Simulation summary

compound & space group & functional & result \\
\hline
IrLaZr & P4/nmm & r2SCAN & dip position in the reflection spectrum 520 nm; reflectance at the local minimum of the reflection spectrum 42 % \\
Ir$_2$WZn & P4/mmm & r2SCAN & bulk modulus 272 GPa \\
Be$_2$Cs$_2$F$_7$ & C2/m & r2SCAN & net magnetization 0.09 Bohr magnetons per atom \\
LaNpO$_6$Sr$_2$ & P2$_1$/c & r2SCAN+U & net magnetization 0.00 Bohr magnetons per atom \\
NTiZnZr & Cmcm & r2SCAN & mean atomic volume 13.9 Å^3/atom \\
K2SrNpS4 & P2/m & r2SCAN+rVV10 shifted to the HSE06 gap & calculated absorption onset relative to the band gap 0.39 eV; E$_{onset}$ (direct absorption, α = 10/μm) 3.27 eV; α at 589 nm (direct transitions only) 0.00 per μm; ideal PCE at 0.5 μm absorber thickness (direct transitions only) 6.8 % \\
AcBr$_6$Cs$_2$Tl & P2$_1$/c & r2SCAN+rVV10 & mean atomic volume 42.1 Å^3/atom \\
Al$_2$AuBa & Cmcm & r2SCAN & ħω_p 4.05 eV; √⟨v_F²⟩ 6.20 ×10⁵ m/s; ρ$_0$ × λ 19.6 ×10⁻¹⁶ Ω m²; smallest principal plasma frequency 3.13 eV; Drude plasma energy (maximum over directions) 4.60 eV; ρλ product along the best axis 15.9 ×10⁻¹⁶ Ω m² \\
Ba2CuZn2P3 & P63/mmc & r2SCAN & number of electrons in occupied 5p states per Ba atom 6.0; centre of gravity of the occupied Ba 5p states with respect to the top of the valence band -13.89 eV; number of electrons in occupied 3d states per Cu atom 9.8; centre of gravity of the occupied Cu 3d states with respect to the top of the valence band -3.14 eV; number of electrons in occupied 3d states per Zn atom 10; centre of gravity of the occupied Zn 3d states with respect to the top of the valence band -7.66 eV \\
Pu$_2$Se$_6$Tl$_3$Y & C2/m & r2SCAN+rVV10 & principal EFG component V$_{zz}$ at the Y site 0.99 ×10²¹ V/m²; η$_Q$(Y) 0.48 \\
AsLa$_4$SeTe$_2$ & P2/m & r2SCAN+rVV10 & C44 54.6 GPa; C55 54.4 GPa; C66 37.8 GPa; C15 -25.1 GPa; C25 24.8 GPa; C35 -0.3 GPa \\
F$_5$FeMn & C2/c & r2SCAN+U & B/G ratio 2.65; v$_l$ 5.81 km s⁻¹; shear wave velocity 2.91 km s⁻¹; average elastic wave velocity v$_m$ 3.26 km s⁻¹; Θ$_D$ 411 K; glass limit of κ$_{lat}$ 1.2 W/mK \\
Ni$_2$Sr$_3$ & Cmmm & r2SCAN & saturation magnetization 0.021 T; P(E$_F$) -30 % \\
Ga$_2$Rh$_2$Sr & Fddd & r2SCAN & mean Bader atomic volume of strontium 19.3 Å3; mean Bader atomic volume of rhodium 23.4 Å3; mean Bader atomic volume of gallium 17.8 Å3 \\
Ga$_2$NOSc$_6$ & Fm$\bar{3}$m & r2SCAN & formation energy -1.48 eV/atom \\
C$_{26}$H$_{28}$Cl$_2$N$_4$O$_2$RuS$_2$ & C2 & r2SCAN+rVV10 & mean Bader atomic volume of chlorine 31.5 Å3 \\